DFT results

| Crystal | Case | Theory | Remark | r(Al_attacked–O_leaving) [Å] | Interatomic distance from the attacked Al center to the attacking H of the reacting molecule [Å] | Internuclear distance r between the attacking and transferred H atoms of the molecule [Å] | Distance between the leaving O and the transferred H [Å] |
|---|---|---|---|---|---|---|---|
| amorphous Al2SiO5 | reaction Al-O + H2 → Al-H + H-O of one molecule with one Al-O bond, at one 1.7 Å bond picked for a low transition state and for a low product, with the attacked Al bonded to 4 O, and the leaving O to 2 Al at an angle of 126° to the bond, with the molecule beside it, before it reacts | r2SCAN+rVV10 | a learned potential made the glass | 1.70 | 3.48 | 0.75 | 2.17 |